With DD-r2SCAN, we obtain for Y on Si's site in diamond cubic Si (space group Fd-3m) (net spin 0 μB at charge +1 and 1 μB at charge 0) a mass-weighted displacement ΔQ between the charge states (+1/0) of 5.24 amu^½ Å and a largest displacement of an atom between the charge states (+1/0) of 0.42 Å. With ωB97M-V//ωB97X-D3(BJ), we obtain for gaseous Ir(EtCp)(cod) (name: (1,5-cyclooctadiene)(ethylcyclopentadienyl)iridium) (remark: not checked against measurements) a vertical ionization energy of 7.07 eV and an adiabatic ionization energy of 6.56 eV. With LDA on r2SCAN+rVV10 geometries, we obtain for an unsupported (100) nanosheet comprising 8 cationic layers of t-ZrO2 (P42/nmc) (Miller indices referred to a 3.6 × 3.6 × 5.2 Å cell, under -3% biaxial strain, clean surfaces) (remark: not checked against measurements; the film left that phase as it relaxed, and what it became depends on the search) an excess energy per surface area (mean of both faces, relative to the equally strained crystal) of 1.671 J/m², an energy relative to the bulk monoclinic (P21/c) phase without strain of 519.6 meV per cation and a magnitude of the difference between its faces' vacuum levels of 0.00 eV. Calculations on the reaction O-H* + Mo(MeCp)(CO)2(NO) → O-Mo(CO)2(NO)* + MeCpH (Mo(MeCp)(CO)2(NO) = dicarbonyl(methylcyclopentadienyl)(nitrosyl)molybdenum) on methylated a-SiO2 (SiOCH model) with 2.8 Si-CH3 and 1.4 OH per nm² (1.45 nm² surface unit cell) with r2SCAN+rVV10 (remark: one patch of a glass that a learned potential made; the slab may have a lower form) yield a length of the new Mo-O bond in the product of 1.93 Å. With r2SCAN+rVV10, we obtain for the band of the rock of CH3 bonded to C (mixed with the twist of CH2 bonded to C and Zn; wag of CH2 bonded to C and Zn; the lower in wavenumber of 2 such; 2 modes per cell) at the reacting site after the step O-H* + ZnEt2 → O-ZnEt* + C2H6 on hydroxylated (-111) surface of monoclinic HfO2 with 2.3 terminal OH/nm² and 2.3 bridging OH/nm² (1.3 nm² supercell) (remark: not checked against measurements; the product may have lower forms) an infrared intensity (per cell, field normal to the surface) of 1.2 km/mol. Calculations on an In atom (bonded to 6 O; 3.95 Å from the defect) at an O vacancy holding one H (charge -1; as H on metal; the missing O was bonded to 2 Ga and 1 Zn; nearest metals Zn at 1.6 Å, Ga at 1.8 Å, Ga at 1.9 Å, Zn at 3.2 Å and In at 3.3 Å) in InGaZnO4 (amorphous) with DFT-r2SCAN (remark: not checked against measurements; a learned potential made the glass; it may ionize in a larger cell; metals trap two of the electrons, and in HSE06 such forms are almost never as stable as charge +1; without the cell's charged background, about 0.2 eV higher per unit of positive charge; with the core hole its sign may differ) yield an initial-state In 1s binding-energy shift (relative to its element's mean in the defect-free film) of 0.00 eV and an initial-state In 1s binding-energy shift (relative to the same atom without the defect) of -0.02 eV. With HSE06 on r2SCAN geometries, we obtain for an O atom (bonded to 1 In, 1 Ga and 1 Zn; to 1 In, 2 Ga and 1 Zn without the defect; 2.80 Å from the defect) at interstitial H (charge -1; as H on metal; nearest metals Ga at 1.9 Å, In at 2.0 Å, Zn at 2.5 Å, In at 3.0 Å and In at 3.1 Å) in amorphous In-Ga-Zn-O (In:Ga:Zn = 2:1:1) (remark: such values missed their lab check; a learned potential made the glass; usually not the lowest form at this charge) a quadrupole coupling C_Q of ¹⁷O of 4.24 MHz. With B3LYP-D4/C-PCM with no outer waters, we obtain for [SnCl2(OH)2(H2O)2](aq) (oct., spin mult. 1) a highest harmonic wavenumber of 3790 cm-1. With r2SCAN-D4//ωB97X-D3(BJ), we obtain for the gas-phase silylation Ti(N(CH3)2)3Cp + Si2H6 → Ti(N(CH3)2)2(SiH3)Cp + SiH3N(CH3)2 (remark: not checked against measurements) a reaction enthalpy at 298 K of 20.9 kJ/mol. Calculations on the gas-phase reaction AsH2(OSiMe3) → AsH + SiMe3(OH) with r2SCAN-D4//PBE0-D3(BJ) (remark: not checked against measurements) yield a reaction enthalpy at 298 K of 132.5 kJ/mol. Calculations on the reaction O-H* + HfCp2Me2 → O-Hf(C5H5)2Me* + CH4 (HfCp2Me2 = bis(cyclopentadienyl)dimethylhafnium) on non-crystalline TiO2 with 4.1 surface OH groups per square nanometer (10 Pa gas pressure, 1.46 nm² cell) with transition-state theory on rev-vdW-DF2//r2SCAN+rVV10 (remark: this method missed its lab check on sticking probabilities; one patch of a glass that a learned potential made) yield a log10 of the net rate per site in s⁻¹, ignoring competing reactions (150 °C) of 4.1, a log10 of the net rate per site in s⁻¹, ignoring competing reactions (250 °C) of 3.5, a log10 of the net rate per site in s⁻¹, ignoring competing reactions (350 °C) of 2.7 and a log10 of the net rate per site in s⁻¹, ignoring competing reactions (450 °C) of 2.0. Calculations on an O atom (in C3NiO3; bonded to C; O-C 1.17 Å; one of 2 alike) of the adsorbed product of the step Ni(CO)4 → Ni(CO)3* + CO* on bare Ru(0001) (coverage 0.99 per nm²) with r2SCAN ΔSCF on r2SCAN+rVV10 geometries (remark: not checked against measurements; the product may have lower forms) yield a core-level O 1s binding-energy shift (relative to O bonded to C in gaseous Ni(CO)4, after adding the adsorbate-free surface's work function) of -3.97 eV, an initial-state part of the O 1s shift (relative to O bonded to C in gaseous Ni(CO)4, after adding the adsorbate-free surface's work function) of -0.77 eV and a final-state (screening) part of the O 1s shift (relative to O bonded to C in gaseous Ni(CO)4, after adding the adsorbate-free surface's work function) of -3.20 eV. Calculations on OH adsorbed on Rh(111) precovered with 3.0 CH2CHCH2 per nm² (1.01 nm² cell) with RPBE//rev-vdW-DF2 (remark: the same calculation in rev-vdW-DF2 missed its lab check on clean surfaces) yield a formation energy (against H2O(g) and H2(g)) of 0.76 eV and a change in adsorption energy from the clean surface (positive if weaker) of 0.23 eV. Calculations on the reaction O-H* + MoOF4 → O-MoOF3* + HF at a full inhibitor layer of aniline (bound by aniline + OH* → C6H6N* + H2O; 4.5 per nm²), less one molecule per cell, on amorphous Al2O3 with 7.2 OH per nm² (1.11 nm² cell) with rev-vdW-DF2//r2SCAN+rVV10 (remark: not checked against measurements; a higher saddle may lie on the way; one patch of a glass that a learned potential made; the slab has a lower form) yield a transition-state energy (relative to the separated reactants) of 0.55 eV, an activation barrier (from the adsorbed state) of 1.44 eV and a shift of the transition-state energy by the inhibitor (inhibited less uninhibited surface, each at its best site) of 1.59 eV. Calculations on an O atom (bonded to 2 In and 1 Zn; to 3 In and 1 Zn without the defect; 3.16 Å from the defect) at interstitial H (charge -1; as a hydroxyl; nearest metals Zn at 2.5 Å, Ga at 2.6 Å, Zn at 2.6 Å, Zn at 2.6 Å and In at 2.7 Å) in amorphous In-Ga-Zn-O (In:Ga:Zn = 3:1:2) with LAK on r2SCAN geometries (remark: such values missed their lab check; a learned potential made the glass; it may ionize in a larger cell; metals trap two of the electrons, and in HSE06 such forms are almost never as stable as charge +1; includes a lasting rearrangement of the glass) yield a quadrupole coupling C_Q of ¹⁷O of 5.28 MHz. Calculations on interstitial O (O_i) in cubic In2O3 (charge 0, C1 symmetry, atom: the defect's O, with 1 O and 2 In as neighbours) with DFT-r2SCAN yield an on-site force constant (stiffest axis, with all other atoms held) of 27.9 eV/Å², an on-site force constant (middle axis, with all other atoms held) of 15.2 eV/Å² and an on-site force constant (softest axis, with all other atoms held) of 2.54 eV/Å².